Task: estimate the ωB97X-D3(BJ) result for gaseous BeF (name: beryllium monofluoride).
Answer: beryllium–fluorine distance 1.378 angstrom

Q: What does ωB97X-D3(BJ) give for gaseous BeF2⁺ (doublet, cation of: beryllium difluoride)?
A: The Be–F distance (center to ligand) is 1.436 angstrom and the ∠F–Be–F is 96 degrees.